First-principles data

amorphous oxide of In and Zn in the atomic ratio 1:3, O atom (of a hydroxyl; neighbours Zn at 2.03 Å (which has 4 O), Zn at 2.04 Å (4 O), Zn at 2.09 Å (4 O); H at 1.003 Å; 1.0 Å from the defect) at interstitial H (charge +1; as a hydroxyl; nearest metals Zn at 2.3 Å, Zn at 2.4 Å, Zn at 2.4 Å, Zn at 2.6 Å and Zn at 2.6 Å), 1 eV smearing, energy calibration from the experimental ZnO peak position by r2SCAN with half a core hole (remark: not checked against measurements; a learned potential made the glass) -> absorption cross-section at the only O K-edge peak 1.43 Mb
a-InGaZnO₄ at a low density of 5.24 g/cm³, O atom (neighbours Ga at 1.79 Å (which has 4 O), Zn at 1.91 Å (4 O), Zn at 1.96 Å (4 O)), undefected host, quenched structure no. 1, broadening width 1 eV, energies corrected to reproduce the experimental peak in ZnO by r2SCAN with a full core hole (remark: not checked against measurements; a learned potential made the glass) -> O K-edge XAS peak cross-section (1st of 3 peaks) 1.05 Mb, X-ray absorption cross-section σ at the 2nd of 3 O K-edge peaks 1.11 Mb, O K-edge absorption cross section at the 3rd of 3 peaks 0.35 Mb